* LiI (P-3m1), -1% uniaxial strain along [1-100]: vdW-DF2 calculated band gap 3.87 eV [experimental value: unstrained LiI (NaCl structure, Fm-3m): band gap 6.1 eV]
* InSn7 (I-42m): DFT (PBEsol) calculated band gap 0.00 eV
* ordered MgS0.5Te0.5 (R3m): HSE12 calculated band gap 2.59 eV
* LiPd2Au9 (P-3m1): HISS calculated band gap 0.00 eV
* Cs3ClBr2 (P-3m1): HSE06 hybrid DFT calculated band gap 5.54 eV
* Zn3Ag3PdCo2Sc3 (Imm2): HSE06 hybrid DFT calculated band gap 0.00 eV
* zincblende CdS (F-43m): DD-r2SCANH calculated band gap 2.62 eV [experimental value: band gap 2.4 eV (zincblende, 300 K, direct)]
* Ru2Mo3Cr (R-3m): PBEsol+DMFT calculated band gap 0.00 eV